Computed values

Compound  Functional  Remark  Highest phonon wavenumber at q = 0 (without LO–TO splitting) [cm⁻¹]
cubic perovskite GeTiO3  DFT-PBEsol  without LO-TO splitting  576